DFT results

| compound | system | theory | remark | result |
|---|---|---|---|---|
| gaseous Ru(C2H4)(CO)4 | - | PBE0-D3(BJ) | - | shortest Ru-C distance (centre to ligand) 1.930 Å; longest Ru-C distance (centre to ligand) 2.217 Å; intrinsic atomic orbital charge on the central Ru 0.57 e; Bader charge on the central Ru 0.75 e |
| O interstitial in amorphous In-Ga-O (In:Ga = 3:1) | - | HSE06 (relaxed in HSE06) | a learned potential made the glass; not checked against measurements, and a related check on crystals missed | standard deviation over sites of the effective correlation energy U 0.33 eV |
| aluminium nitride | interstitial oxygen atom (O<sub>i</sub>), neutral defects, 1 × 10²⁰ cm⁻³, directionally averaged | PBEsol (partly with r2SCAN force constants) + T-matrix and Boltzmann transport | the same calculation in r2SCAN missed its lab check | lattice thermal conductivity at 200 K 263 W/(m K); lattice thermal conductivity at 400 K 130 W/(m K); lattice thermal conductivity at 600 K 88.2 W/(m K) |
| clean Ru(0001) | reaction [C4H9S]* + Ru(EtCp)(dmpd) → dmpd* + [C4H9S]Ru(EtCp) (Ru(EtCp)(dmpd) = (2,4-dimethylpentadienyl)(ethylcyclopentadienyl)ruthenium) at a full inhibitor layer of butanethiol (bound by BuSH → C4H9S* + ½ H2; 5.7 per nm²), less one molecule per cell,, 1.57 nm² supercell | r2SCAN+rVV10 | not checked against measurements; the separated products may be too high | reaction energy (from the separated reactants to the separated products) 3.44 eV |
| am-InGaZnO<sub>4</sub> | O atom (bonded to 2 In, 1 Ga and 1 Zn; 3.12 Å from the defect) at an O vacancy holding one H (charge -1; as H on metal; the missing O was bonded to 2 Ga and 1 Zn; nearest metals Zn at 1.6 Å, Ga at 1.8 Å, Ga at 1.9 Å, Zn at 3.2 Å and In at 3.3 Å) | LAK on r2SCAN geometries | such values missed their lab check; a learned potential made the glass; it may ionize in a larger cell; metals trap two of the electrons, and in HSE06 such forms are almost never as stable as charge +1 | quadrupole coupling C_Q of ¹⁷O 2.05 MHz |
| the aqueous cleavage of the Si-O bond of Si(OH)3-OTi(OH)3 (a cluster model of a silicate of Ti) by H3PO4 | 3 further explicit waters, etchant at 1 mol/L, associative path | r2SCAN-D4/SMD//B3LYP-D4 | this method missed its lab check; a lower path may exist; the metal has fewer neighbors than in many solids, so may react far more easily than its film; the metal may hold too few waters; forms with a further bridge, which can be much lower, were left out | Gibbs energy barrier at 25 °C (largest rise from the reactants or any minimum reached first) 65.3 kJ/mol; log10 of the Eyring rate per bond in s⁻¹ (25 °C, 1 mol/L of etchant) 1.4 |
| wurtzite-type Zn<sub>0.67</sub>Mg<sub>0.33</sub>O containing Zr at 4.17% of cation sites and charge-balancing cation vacancies at 4.17% of cation sites | 0 GPa, Zn<sub>28</sub>Mg<sub>16</sub>Zr<sub>2</sub>O<sub>48</sub> quasirandom supercell, single configuration, one polar domain | DFT (LDA) | not checked against measurements | piezoelectric constant e33 1.71 C/m²; piezoelectric constant e31 -0.51 C/m²; piezoelectric constant e15 -0.39 C/m²; piezoelectric constant e31,f of a clamped film -1.85 C/m² |
| clean (10-10) face of ZnO in the wurtzite structure | etch step CF4(g) → CF3 (on 1 O) + F (on 2 Zn) (CF4 breaking its C-F bond), 1.34 nm² surface cell | rev-vdW-DF2//r2SCAN+rVV10 | not checked against measurements | adsorption energy before reaction (negative if bound) -0.21 eV; reaction energy (from the separated reactants to the product) -1.42 eV |